DFT results

ordered Sc₀.₈Al₀.₂N (space group Immm) by r2SCAN => enthalpy of formation -1.97 eV per atom
WYMgSrO₆ (space group Cm) by TM => enthalpy of formation -2.72 eV per atom
ordered Ti₀.₂₅Hf₀.₇₅B (space group Pmm2) by HSE06 => enthalpy of formation -0.79 eV per atom
GaIn₂Y₃La₃Ge₃ (space group C2) by MACE-MPA-0 (machine-learned potential) => enthalpy of formation -0.69 eV per atom
NiZnP (space group P4/nmm) by PBEsol => enthalpy of formation -0.37 eV per atom
RbCs₂Br₃ (space group P3̄m1) by MACE-MPA-0 (machine-learned potential) => enthalpy of formation -1.91 eV per atom
InSc₂N (space group R3̄m) by HSE06 => enthalpy of formation -1.29 eV per atom
Mn₂CaNP (space group Cmcm) by AM05 (remark: doubtful: it includes the strain energy of another functional's geometry) => enthalpy of formation -0.87 eV per atom
BaPbF4 (space group P4/mmm) by HSE06 (remark: doubtful: it includes the strain energy of another functional's geometry) => enthalpy of formation -3.23 eV per atom
Mg3AlB8 (space group P6/mmm) by r²SCAN+rVV10 (remark: doubtful: it includes the strain energy of another functional's geometry) => enthalpy of formation -0.19 eV per atom
L11 PtPd (space group R-3m) by TPSS => enthalpy of formation -0.04 eV per atom
ordered Ta₀.₂₅Nb₀.₇₅AsO (space group Cm) by r2SCAN => enthalpy of formation -1.25 eV per atom
strontium hexafluoroplumbate(IV) (SrPbF₆) (space group P312) by MS2 (remark: doubtful: it includes the strain energy of another functional's geometry) => enthalpy of formation -2.61 eV per atom
Rh₅Mg (space group R32) by PBEsol => enthalpy of formation -0.10 eV per atom
AuNCO (space group Cmcm) by rSCAN (remark: doubtful: it includes the strain energy of another functional's geometry) => enthalpy of formation 0.37 eV per atom
LiScSe2 (space group P-3m1) by PET-OMAD-S (machine-learned potential) => enthalpy of formation -1.61 eV per atom
TiZrSSe3 (space group P3m1) by LDA => enthalpy of formation -1.15 eV per atom
w-BN (space group P63mc) by vdW-DF-cx (remark: doubtful: it includes the strain energy of another functional's geometry) => enthalpy of formation -1.36 eV per atom [experimental value: formation enthalpy -262 kJ/mol, or -1.36 eV/atom (w-BN (wurtzitic), 298 K, derived from measured w-BN to h-BN transformation enthalpy, differential scanning calorimetry)]
NbTaHfC₃ (space group P4mm) by PET-OMat-S (machine-learned potential) => enthalpy of formation -0.73 eV per atom
Al₃HgZn₂Sc₆ (space group Cmmm) by r2SCAN => enthalpy of formation -0.47 eV per atom
ZrSc₂Mg (space group P4/mmm) by r2SCAN => enthalpy of formation -0.05 eV per atom
AlScF₆ (space group Fm3̄m) by r2SCAN => enthalpy of formation -4.07 eV per atom
ordered YHf₀.₇₅Zr₀.₂₅Bi (space group C2/m) by PET-OMat-S (machine-learned potential) => enthalpy of formation -0.48 eV per atom
TaGeAs (space group I4mm) by r²SCAN+SOC (remark: doubtful: it includes the strain energy of another functional's geometry) => enthalpy of formation -0.21 eV per atom
Sc3TlIn2Te6 (space group C2/m) by WC (remark: doubtful: it includes the strain energy of another functional's geometry) => enthalpy of formation -0.85 eV per atom
Fe6BSiGe (space group P-6) by HSE06 => enthalpy of formation -0.10 eV per atom
Zn4Si (space group Cmmm) by r2SCAN => enthalpy of formation 0.15 eV per atom
BaCuGaGe2 (space group I-4m2) by PBEsol => enthalpy of formation -0.39 eV per atom
AlNiMnW (space group F4̄3m) by RPA@PBEsol (remark: doubtful: it includes the strain energy of another functional's geometry) => enthalpy of formation -0.08 eV per atom
ordered RaBe₂As₀.₅P₁.₅ (space group Amm2) by r2SCAN => enthalpy of formation -0.77 eV per atom
ordered Mg₀.₂Cd₀.₂Zn₀.₆S₀.₂Se₀.₈ (space group Cm) by PBEsol => enthalpy of formation -0.77 eV per atom
Nb₂HfSrO₈ (space group C2/m) by r2SCAN => enthalpy of formation -3.16 eV per atom